First-principles data

According to DFT (r2SCAN), W on In's site with added H near the interface of amorphous Al2O3 on amorphous In3GaZn2O8 (6.5 Å into the amorphous In3GaZn2O8 from interface 1) (remark: one site in one model; shallow levels aren't counted) has a stable charge state across the a-In3GaZn2O8 band gap of 4 e.
According to HISS, oxygen vacancy near the a-HfO2/a-In3GaZn2O8 interface (at a depth of 4.4 Å in amorphous HfO2 from interface 1, 3-fold coordinated by Hf) (remark: one site in one model; shallow levels aren't counted; the defect moves or rebonds away from this site; a lower structure may be missing) has a stable charge state across the a-In3GaZn2O8 band gap of 2 e.